Simulation summary

With HSE06, we obtain for NaRhP<sub>2</sub>O<sub>7</sub> (space group P2<sub>1</sub>/c) a calculated band gap of 3.61 eV. With DD-r2SCANH with spin-orbit coupling, we obtain for CsInH<sub>4</sub> (space group Pnma) a calculated band gap of 7.41 eV. With r2SCAN, we obtain for Ni<sub>2</sub>Rh<sub>3</sub>Cd<sub>2</sub>Zn<sub>3</sub>Al (space group I4mm) a calculated band gap of 0.00 eV. With HSE06, we obtain for Ca15GeSi16N32 (space group P1) a calculated band gap of 3.80 eV. With r2SCAN, we obtain for CsTlGa<sub>2</sub>S<sub>4</sub> (space group C2/c) a calculated band gap of 2.87 eV. With r2SCAN, we obtain for Pt3ZnGa2 (space group P4/mmm) a calculated band gap of 0.00 eV. Calculations on Ta<sub>7</sub>B<sub>2</sub>C<sub>6</sub> (space group P-3m1) with r2SCAN yield a calculated band gap of 0.00 eV. With HSE06, we obtain for LiAl<sub>5</sub>Sb<sub>5</sub>I (space group Pmn2<sub>1</sub>) a calculated band gap of 1.80 eV.